Compound & Symmetry & Case & Theory & Remark & Result \\
\hline
Sc3Fe4Ge2Si2 & Immm & - & DFT (PBEsol) & not the ground state & a-axis lattice constant 3.823 Å; lattice constant b 6.569 Å; cell length c 12.64 Å \\
trigonal FrRb$_{2}$Br$_{3}$ & No. 164 & neutral point defect V$_\text{Fr}$, pure-element reservoirs, 24-atom supercell & r2SCAN meta-GGA & - & E$_{f}$ 5.16 eV \\
rhombohedral CrAlF$_{6}$ & No. 148 & - & r2SCAN+rVV10 & - & maximum atom-resolved spin moment 2.550 Bohr magnetons \\
TiNb2Cu & P4mm & - & r2SCAN meta-GGA & - & a-axis lattice constant 3.289 Å; cell length c 5.981 Å \\
tetragonal MoRu$_{2}$Si & No. 123 & neutral point defect V$_\text{Mo}$, 32 atoms/cell & r2SCAN meta-GGA & - & average outward displacement of the defect's nearest neighbors -0.005 Å; largest atomic shift in the host crystal 0.082 Å \\
rhombohedral LuAlB$_{2}$O$_{6}$ & No. 148 & point defect Cd$_\text{Al}$, on 1 of 4 sublattice sites & DD-PBE0 & - & calculated max. energy gap near E$_{F}$ 6.901 eV; calculated E$_{gap}$ (HOMO-LUMO) 0.000 eV; net μ$_{spin}$ per cell 1 Bohr magnetons; maximum atom-resolved spin moment 0.107 Bohr magnetons \\
orthorhombic KCd$_{2}$F$_{5}$ & No. 71 & (100)-oriented surface, d$_{slab}$ = 7.0 Å & HSE06 hybrid DFT & - & electron affinity 2.91 eV \\
monoclinic La$_{3}$Pt$_{4}$Ga$_{4}$ & No. 12 & point defect Ni$_\text{Pt}$ (6-fold site), on 1 of 12 sublattice sites & HSE06 hybrid DFT & - & electronic density of states near the Fermi level (within about 0.4 eV) 0.399 states/eV per atom \\
Co2Pt6Ni & Fmmm & - & MACE-MPA-0 (machine-learned potential) & - & G$_{VRH}$ 89.28 GPa; isotropic Young's modulus in the Voigt–Reuss–Hill (VRH) scheme 238.9 GPa; VRH Poisson's ratio 0.338; aggregate compressional wave velocity V$_{P}$ 4.579 km/s; polycrystalline shear wave velocity 2.265 km/s; Θ$_{D}$ (elastic) 312.0 K \\
SrSn5Te6 & C2/m & - & DFT (PBEsol) & - & m$_{e}$* 0.11 m_e \\
cubic TiMnIrSn & No. 216 & neutral point defect Ir$_\text{Mn}$, 32 atoms/cell & r2SCAN meta-GGA & - & average outward displacement of the defect's nearest neighbors 0.025 Å; largest atomic shift in the host crystal 0.029 Å \\
trigonal HgZnSeTe & No. 156 & neutral point defect Te$_\text{i}$, 32 atoms/cell & r2SCAN+SOC & - & calculated E$_{gap}$ (HOMO-LUMO) 0.000 eV \\
tetragonal Y$_{3}$NbRu$_{4}$ & No. 123 & - & PET-OMat-S (machine-learned potential) & - & lowest optical-branch frequency at the BZ center (negative for an imaginary mode) 52.29 cm⁻¹ \\
monoclinic Y$_{3}$Sc$_{3}$In$_{2}$N$_{8}$ & No. 10 & - & MACE-MPA-0 (machine-learned potential) & - & E$_{form}$ -1.28 eV atom⁻¹ \\
orthorhombic molybdenum triiodide & No. 59 & neutral point defect Mo$_\text{i}$, 32 atoms/cell & DFT-LDA & - & calculated max. energy gap near E$_{F}$ 0.573 eV; calculated E$_{gap}$ (HOMO-LUMO) 0.573 eV \\
orthorhombic Zr$_{2}$Co$_{3}$Ni$_{3}$ & No. 47 & - & DFT (PBEsol) & - & electronic density of states near the Fermi level (within about 0.4 eV) 0.916 states/eV per atom; spin polarization near E$_{F}$ -46.91 %; maximum atom-resolved spin moment 0.827 Bohr magnetons \\